Computed values

diamond cubic Si, B–vacancy pair (B_{Si}–V_{Si}), charge -1, C3v symmetry, local vibrational mode: the only one, 2-fold degenerate
functional: HSE06 at r²SCAN's lattice
remark: the ground state's spin is unsure
harmonic vibrational frequency (64-site supercell): 699 cm-1